Calculated properties

1. HfSnSe4 [P-3m1], +2% biaxial strain in the (0001) plane: PET-OMAD-S+D3(BJ) (machine-learned potential) lowest optical phonon at the zone centre (negative if imaginary) 30.56 cm⁻¹